B3 beryllium monosulfide, uniaxial strain ε = +2% along [110]
functional: r2SCAN
density: 2.330 g/cm^3
average nearest-neighbor distance ⟨dNN⟩: 2.109 Å
smallest first-neighbour distance of beryllium: 2.109 Å
maximum distance from Be to its first-shell neighbors: 2.128 Å
mean lateral strain ε_lat: -0.404 %
lab value: unstrained BeS (cubic, F-43m): density 2.36 g/cm³ (298 K)

Al2B [P63/mmc]
functional: HSE06+D3(BJ)
formation energy: 0.28 eV/atom

Pt2SeS3 [P-3m1, #164]
functional: r2SCAN+D3(BJ)
highest Gamma-point phonon wavenumber of the calculated cell: 350.6 1/cm
mixing energy relative to PtS2 and PtSe2 in the P-3m1 structure: 2.718 meV/atom

Rb3SbSe4 [I-43m, #217]
functional: vdW-DF2
average volume per atom: 38.7 Å³ per atom

Cu4PdSb [F-43m, #216], [001], [110] shear strain component = +1.12%
functional: HSE06
computed energy band gap: 0.00 eV

Ga2Zn3CdAg2S8 [P1, #1]
functional: B1WC
computed energy band gap: 2.55 eV

CdZn7Se2Te6 [Pmm2], +1.6% biaxial strain in the (010) plane, other dimensions held
functional: PBEsol
remark: doubtful
static dielectric constant κ: 12.2

Y3Mg2CaTe3Se3 [Cm, #8]
functional: PBEsol
mean density of states in a window of roughly ±0.4 eV centred on EF: 0.439 states/eV per atom
G_VRH: 32.72 GPa
VRH Young's modulus: 82.90 GPa
highest Gamma-point phonon wavenumber of the calculated cell: 215.1 1/cm
mixing energy relative to CaYTeSe and MgYTeSe in the R3m structure: 8.322 meV/atom
Poisson's ratio νH in the Hill approximation: 0.267